First-principles data

With DFT (PBEsol), we obtain for Ba$_{2}$CN$_{2}$Br$_{2}$ in #12 a calculated E$_{g}$^dir of 4.063 eV. Calculations on a two-dimensional structure of Sn$_{4}$GeS$_{5}$Se$_{5}$ in #8 (layer number N = 1) with HSE06+D3 yield a calculated E$_{g}$^dir of 1.519 eV. Calculations on a two-dimensional structure of ZrSnS$_{4}$ in #12 (2-layer-thick film) with TASK yield a calculated E$_{g}$^dir of 2.308 eV. With hybrid DFT (HSE06), we obtain for the (100) surface plane of Cu$_{2}$SnS$_{3}$ (dicopper tin trisulfide) in #36 (slab thickness = 11.4 Å) a calculated E$_{g}$^dir of 1.265 eV. Calculations on a Gd2S3-type scandium oxide(100) slab in #62 (slab thickness = 8.4 Å) with HISS yield a calculated E$_{g}$^dir of 5.240 eV. In experiments on bulk Sc2O3 (cubic, Ia-3), the band gap is 6.0 eV. With rev-vdW-DF2, we obtain for the (10-10) surface plane of HgPo (mercury polonide) in #152 (slab thickness = 5.3 Å) a calculated E$_{g}$^dir of 0.613 eV. Calculations on a wolframite-type gallium niobate(001) slab (slab thickness = 4.9 Å) with TM yield a calculated E$_{g}$^dir of 2.872 eV. With HSE12s, we obtain for an YWN$_{3}$(010) slab in #12 (slab thickness = 3.6 Å) a calculated E$_{g}$^dir of 2.006 eV. With HSE12s, we obtain for HfSn2S4Se2 in C2/m a calculated E$_{g}$^dir of 1.537 eV. With DFT (PBEsol), we obtain for a MgBe$_{2}$Se$_{3}$(010) slab in #9 (slab thickness = 11.5 Å) a calculated E$_{g}$^dir of 2.786 eV. Calculations on a sheet of CdI2-type SiS2 in P-3m1 (3 layers) with HSE06+D3 yield a calculated E$_{g}$^dir of 2.929 eV. With hybrid DFT (HSE06), we obtain for the (100) surface of MgCu2GeSe4 in I-42m (5.7 Å film) a calculated E$_{g}$^dir of 2.966 eV.